Simulation summary

| Crystal | Space group | System | Theory | Remark | Result |
|---|---|---|---|---|---|
| fully OH-passivated Si(111) (one group on each first-layer atom) | - | band of the O-H stretch of OH bonded to Hf and Si (2 modes per cell) at the reacting site after the step O-H* + HfCl4 → O-HfCl3* + HCl, cell covering 1.2 square nanometres | GGA-PBEsol | an idealized termination; the product may have lower forms | ⟨d⟩ of the stretching bonds 0.981 angstrom |
| amorphous In-Ga-Zn oxide (In:Ga:Zn = 1:2:1) | - | O atom (bonded to 2 Ga and 1 Zn; 2.74 Å from the defect) at an O vacancy (charge 0; the missing O was bonded to 2 Ga and 1 Zn; nearest metals Ga at 1.6 Å, Ga at 1.9 Å, Zn at 2.6 Å, Ga at 3.0 Å and Ga at 3.1 Å) | r²SCAN | such values missed their lab check; a learned potential made the glass | electric quadrupole coupling constant C_Q of the O-17 nucleus 5.70 MHz; η_Q 0.34 |
| the reaction MoO(OH)Br2* + H* → MoOBr2* + H2O* on Si-terminated Mo5Si3(110) | - | - | optB88-vdW//rev-vdW-DF2 | the same calculation in rev-vdW-DF2 missed its lab check; only an estimate, as no saddle converged | E_act vs. separately adsorbed reactants 1.87 eV |
| polar orthorhombic (Pca21) HfO₂ with Sc on 6.25% of the cation sites and compensating vacancies on 1.56% of the O sites | - | Hf₃₀Sc₂O₆₃ SQS (one configuration), (001) film strained biaxially by +1%, collective polarization reversal, anions crossing the cation planes, Pbcm-mediated | GGA-PBEsol | the same calculation in r2SCAN+rVV10 missed its lab check; real films switch at far lower fields | intrinsic switching field from the maximum slope of the energy path, forward 18.1 MV/cm; intrinsic coercive field from the maximum slope of the switching path, backward 18.0 MV/cm |
| hydroxylated (1̄11) surface of monoclinic ZrO₂ with 4.5 bridging OH groups per nm² | - | surface O atom (bonded to 3 Zr, and to C of the adsorbate; 1.2 Å below the adsorbate-free surface's top heavy atom) beside intact adsorbed CO2, surface coverage 0.75 nm⁻² | r²SCAN ΔSCF on r²SCAN+rVV10 geometries | its lab check passed, but had no case like this; a bond of the surface opens | E_B(O 1s) (adsorbate-free surface E_vac = 0, calibrated to one experimental line) 536.76 eV; ΔBE(O 1s) vs. the substrate peak 2.10 eV; initial-state component of the O 1s binding energy shift with respect to the substrate line 1.29 eV; final-state contribution to the O 1s core-level shift relative to the substrate peak 0.81 eV |
| Si₂N₂O | Cmc2₁ | B–B complex (B_{Si}–B_{Si}), charge -1, spin 1/2, about C1 symmetry, nucleus: O with 2 Si at 1.62 to 1.63 Å, 2.82 Å from the atom with the most spin | HSE | - | smallest-magnitude principal value of the ¹⁷O hyperfine tensor -0.52 MHz; ¹⁷O principal hyperfine coupling constant (middle by magnitude) -0.59 MHz; ¹⁷O principal hyperfine coupling constant (largest in magnitude) -9.80 MHz; core contribution to the ¹⁷O Fermi contact term 2.27 MHz |
| otherwise clean AlN(10-10) | - | reaction H2O(g) + Cl* → OH* + HCl(g) (exchange with a surface group; the molecule's H atom bonds to the surface group's Cl atom, and the rest of the molecule stays on the surface) at a surface Al atom, a neighbouring N bears H, 1.23 nm² cell | r²SCAN+rVV10 | - | ZPE correction to the adsorption energy of the unreacted adsorbed state 0.00 eV; zero-point correction to ΔE_rxn, from the separated reactants to the separated products -0.07 eV |
| substitutional Ga on the Nb site in amorphous Ni₆₀Nb₄₀ | - | sample mean, one value per site | PBEsol on r²SCAN geometries | the same calculation in r2SCAN missed its lab check; a learned potential made the glass; only 1 site gave a value; sites were chosen for an easy hop of the host's atom | activation energy offset from niobium self-diffusion by vacancy hopping (migration energy difference minus vacancy binding energy) -0.38 eV |